{"compound": "β-Ga2O3", "system": "oxygen–hafnium defect pair (O_{i}–Hf_{Ga}), most stable configuration of each charge state", "method": "HSE06", "remark": "it may have changed its form; not checked against measurements", "CTL (+1/-1) referenced to the valence band edge, -2% in-plane biaxial strain on (001) [eV]": 2.487}
{"compound": "Sb on Ti's site in amorphous TiN", "system": "mean over sites", "method": "r2SCAN", "remark": "not checked against measurements; a learned potential made the glass; sites were chosen for an easy hop of the host's atom", "energy barrier for hopping into an adjacent Ti vacancy [eV]": 0.48}
{"compound": "beta-Si3N4", "system": "rhodium replacing silicon (RhSi), charge -1, spin 1, about C1 symmetry, nucleus: Si with 4 N at 1.68 to 1.77 Å, 2.85 Å from the atom with the most spin", "method": "HSE06", "remark": "the isotropic part lacks core polarization", "isotropic HFCC of ²⁹Si [MHz]": 4.47, "anisotropic ²⁹Si hyperfine constant b (A∥ = a + 2b) [MHz]": -0.73}
{"compound": "thermal ALD of Cu on Cu(111) from Cu(hfac)2, then H2O2", "system": "doses: 10 Pa for 2 s then 100 Pa for 10 s, with 5 s purges, hfac: hexafluoroacetylacetonate", "method": "a mean-field microkinetic model on rev-vdW-DF2 (worse than guessing on published processes)", "remark": "this model missed its lab check; the precursor already loosens a ligand as it lands; the model has no sink for the precursor's carbon, so any that stays limits growth; saturation is unsure, as dense layers rebuild the surface; self-limited growth", "net growth per cycle (GPC) of Cu at 300 °C [atoms/nm²]": 1.1, "net growth per cycle (GPC) of Cu at 400 °C [atoms/nm²]": 0.90}
{"compound": "3-atom Zn cluster on the bare, p(2×2)-reconstructed Si(100) surface with buckled dimers", "system": "best structure from the search, no reaction with the substrate", "method": "r2SCAN+rVV10", "remark": "this method missed its lab check; may include a change of the surface itself", "Eb = [n E_adatom/slab − E_cluster/slab − (n − 1) E_slab]/n [eV]": 0.12, "adatom detachment energy (one atom, final state an isolated adatom) [eV]": -0.03, "formation energy per metal atom (reference: bulk metal) [eV]": 0.06, "per-atom atomisation energy of the adsorbed cluster into gas-phase atoms, leaving the clean slab [eV]": 1.63}
{"compound": "La substituting for Si near the interface of SiO2 on Si3N4", "system": "1.8 Å from interface 2 in a-SiO2, coordinated by 1 N and 3 O", "method": "HSE06", "remark": "one site in one model; this method missed its lab check", "a_iso (14N, atom with the most spin, q = 0) [MHz]": 24.3}
{"compound": "hydrogen interstitial defect in amorphous In-Ga-Zn oxide of metal composition In:Ga:Zn = 5:1:3", "system": "N = 168 atoms, sample 5", "method": "HISS + transition-state theory with r2SCAN prefactors", "remark": "a learned potential made the glass; the activation energy is too high, to judge by measurements", "log10 of the diffusion pre-exponential factor D0 in cm²/s, charge state +1, 100 to 400 °C": 0.2}
{"compound": "amorphous SiO2 bearing 4.1 OH groups per square nanometer", "system": "N atom (in a molecule with no bond to the surface; bonded to 2 C and Zr; one of 3 alike) of intact adsorbed ZrCp(NMe2)3, surface concentration Γ = 0.69 nm⁻²", "method": "PBEsol ΔSCF on r2SCAN+rVV10 geometries", "remark": "not checked against measurements; one small patch, and a learned potential made the glass; the surface is metastable, as it has a lower form; at best metastable, as a reacted form is lower", "shift in N 1s binding energy from N bonded to 2 C and Zr in gas-phase ZrCp(NMe2)3 (mean over 3 atoms) [eV]": 0.61}